| Formula | Space group | System | Theory | Remark | Result |
|---|---|---|---|---|---|
| alpha-Al2O3 | R-3c | O migration by the vacancy mechanism, charge: -2, path: the easiest | r²SCAN on a learned potential's paths | - | migration barrier 1.93 eV |
| 3C-SiC | - | diffusion of interstitial ruthenium, q=+2 | RPA+ on r²SCAN's orbitals | this method missed its lab check | migration barrier (in all three dimensions) 3.42 eV |
| AlN | - | N migration by the vacancy mechanism, wurtzite, charge +3 | RPA+ on HSE06's orbitals | not checked against measurements | migration barrier (one hop, over the shortest distance, 3.07 Å) 3.03 eV |
| orthorhombic Si2N2O | - | diffusion of interstitial antimony, q=+1 | r2SCAN meta-GGA | - | migration barrier (along [0 0 1]) 1.00 eV |
| hexagonal BN | - | diffusion of interstitial hydrogen, q=-1 | HSE06 hybrid DFT | - | migration barrier (within the (0 0 1) plane) 0.39 eV |
| Si | Fd-3m | Ti migration by the interstitial mechanism, diamond-cubic, charge +1, unpaired electrons: 3 | r2SCAN meta-GGA | - | migration barrier (in all three dimensions) 1.96 eV |
| TiO2 | I41/amd | P migration by the interstitial mechanism, anatase, charge +5 | r2SCAN meta-GGA | - | migration barrier (in all three dimensions) 2.37 eV |
| HfO2 | - | Co migration by the interstitial mechanism, monoclinic, charge +2, unpaired electrons: 1 | HSE06 hybrid DFT | If the spin changes on the way, to 3 unpaired electrons, the barrier in r2SCAN could be as low as 3.10 eV; If the spin changes on the way, to 3 unpaired electrons, the barrier in HSE06 could be as low as 2.89 eV; In earlier runs, with structures that HSE06 relaxed itself, its barrier was 3.42 eV, so r2SCAN's may not suit this or the later methods; this method missed its lab check | migration barrier (along [1 0 1]) 3.52 eV |